Simulation summary

Within Boltzmann equation in the hybrid HSE06, with Cr's mass set to 27, Cr1 Fe1 O3 [No. 161] (temperature: 300, mass of: Cr, mass: 27.0) (remark: without scattering by spins) is found to have a lattice thermal conductivity along the b axis at 300 K from the Boltzmann transport equation in HSE06 with the atomic mass of one element changed of 18.55 W/(m K) and a c-axis lattice thermal conductivity κ_l at T = 300 K from Boltzmann transport with the HSE06 hybrid functional and a modified mass for one element of 21.00 W/(m K).
lanthanum oxytelluride [No. 139] was studied in HSE06 (remark: with a line 66% as strong at 304 cm⁻¹), where its frequency of the most intense Raman mode above 50 cm⁻¹ calculated with HSE06 equals 424 cm-1.
ZnAl2Se3 [P3m1] was studied in r²SCAN with independent particles and HSE06's gap, where its difference in optical absorption threshold between polarizations equals 0.39 eV, its high-frequency dielectric constant ε_∞ in the independent-particle approximation equals 6.68, its photovoltaic efficiency limit for an absorber thickness of 500 nm equals 10.8 % and its absorption coefficient at 589 nm equals 0.00 per μm.
Within r²SCAN+rVV10, CdZnSn2Sb4 [I-4] is found to have a net spin moment of 0.0 μB/atom.
As1 Ge2 Si1 [No. 166] was studied in r²SCAN+D4, where its maximum directional lattice thermal conductivity at 300 K from the Boltzmann transport equation with r2SCAN equals 46.29 W/(m K).
Within r²SCAN+rVV10, Cs3 P1 Sn1 Te2 [No. 14] is found to have a bulk modulus B of 12 GPa.
Within r2SCAN, Ti5Si3 [I4/mcm] is found to have a net spin moment of 0.0 μB/atom.
Mg1 Rh2 S4 [No. 227] (temperature: 300) was studied in HSE06, where its HSE06 BTE lattice thermal conductivity κ_L in the best-conducting direction at 300 K equals 31.12 W/(m K), its mean phonon thermal conductivity κ_ph at 300 K for isotopically pure material (Boltzmann transport, HSE06) equals 31.49 W/(m K), its HSE06-BTE ratio of four-phonon to total scattering for heat-conducting modes at T = 300 K equals 3.1 %, its mean free path above which phonons carry half of the heat at 300 K (Boltzmann transport, HSE06) equals 230.4 nm, its κ_L along a at 300 K (HSE06, BTE) equals 31.12 W/(m K) and its bb component of the lattice thermal conductivity tensor at 300 K (BTE with HSE06 force constants) equals 31.12 W/(m K).
The (131) surface of ScGe3 [Cmcm] was studied in r2SCAN, where its E_vac − E_F equals 4.2 eV.
Al1 Si1 Tc1 [No. 129] was studied in HSEsol, where its computed minimum direct energy gap equals 1.64 eV and its density ρ equals 6.47 g/cm^3.
Within r2SCAN, CuGeSi3As3 [R3m] is found to have a bulk modulus B of 79 GPa.
Al4 La1 Na1 Si4 [No. 12] was studied in r2SCAN, where its volume equals 22 Å3/atom.
The (210) surface of WTc3 [P42/mmc] was studied in r2SCAN, where its E_vac − E_F equals 4.5 eV.
Within AMSET without the carriers' screening of phonons (r²SCAN's bands fitted to HSE06's, with spin-orbit coupling), Hg11 S12 Zn1 [No. 1] (temperature: 600, bands: hse06, carriers: electrons, doping: 19) is found to have a μ_e (AMSET, 600 K) of 8 cm2/V·s, an AMSET-calculated n-type mobility at 600 K along the axis with the second-highest mobility of 7 cm2/V·s, a Fröhlich scattering fraction for electrons in the impurity-free crystal at 600 K of 93 %, an electron POP scattering rate at 600 K (undoped crystal) of 410.3 per ps, an AMSET-calculated mobility at 600 K for an electron concentration of 10¹⁹ cm⁻³ of 8 cm2/V·s and a σ (AMSET, n_e = 10¹⁹ cm⁻³, T = 600 K) of 12 S/cm.
Within HSE06, LaSmO2Te [P3m1] is found to have a volume of 21 Å3/atom.
In1 Sb1 Te1 [No. 62] (temperature: 300) was studied in r²SCAN+rVV10, where its κ_L,c(300 K) from DFT (r2SCAN) + phonon BTE equals 0.74 W/(m K).
Within phonons alone in r²SCAN, at 300 K, Li1 Zn3 [No. 194] is found to have an electron MFP at 300 K from r²SCAN of 16.0 nm.
Within r2SCAN, La1 N2 Zr1 [No. 227] is found to have a bulk modulus B of 190 GPa.
Within r2SCAN, Mg1 N2 Ti1 [No. 166] is found to have a density ρ of 4.26 g/cm^3, an energy relative to competing phases of -119 meV per atom and a cohesive energy of 5.56 eV atom⁻¹.
Within r2SCAN, wurtzite aluminum antimonide [No. 186] is found to have a density ρ of 4.19 g/cm^3, an energy relative to competing phases of 8 meV per atom and a cohesive energy of 3.33 eV atom⁻¹. Experimentally, AlSb (F-43m) has a density of 4.26 g/cm³ (300 K) and a cohesive energy of 160 kcal/mol, or 3.47 eV per atom.
Within r2SCAN, GeO2 [Pbcn] is found to have a ΔH_f of -1.8 eV atom⁻¹. When GeO2 (phase not stated) is measured, the formation enthalpy is -580 kJ/mol (298 K).
Be2 H1 P1 [No. 14] was studied in r²SCAN+rVV10, where its computed minimum direct energy gap equals 2.29 eV.
Within r2SCAN, Bi1 Ca3 La1 Te3 [No. 123] is found to have a bulk modulus B of 43 GPa.
Tl4Si2Te5Se [P-1] was studied in perturbation theory (r²SCAN), where its electronic relative permittivity ε_el provided to AMSET equals 11.5.
Within PBEsol, Al1 I3 La2 [No. 164] is found to have a computed band gap of 0.0 eV.
C3 Mo4 [No. 12] was studied in LDA, where its ΔH_f equals -0.1 eV atom⁻¹.
Within r2SCAN, Be6Al6C3Se5S4 [P-4m2] is found to have a volume of 16 Å3/atom.
rhombohedral K2Sn2O3 was studied in HSE06, where its computed minimum direct energy gap equals 1.64 eV.
Within r²SCAN with the gap of HSE06, with independent particles, Ba4 Br1 I3 K8 S1 Se11 Y4 [No. 11] (gap: HSE06, wavelength: 193, period: 100, width: 28, height: 150) is found to have a Re(ñ) of the film at 193 nm of 2.21 and a k_film(193 nm) of 1.17.
Al1 Be6 Cu1 Li1 [No. 156] was studied in r2SCAN, where its density ρ equals 2.93 g/cm^3, its energy relative to competing phases equals 25 meV per atom, its cohesive energy equals 3.61 eV atom⁻¹ and its density of states at the Fermi level equals 0.21 per eV per atom.
Within r²SCAN+rVV10, digallium pentatelluride [No. 87] (temperature: 300) is found to have a κ_L,c(300 K) from DFT (r2SCAN) + phonon BTE of 4.31 W/(m K).
the (10-10) Cu9 La2 Mn3 P7 surface [No. 174] was studied in r2SCAN, where its γ_surf equals 1.1 J/m².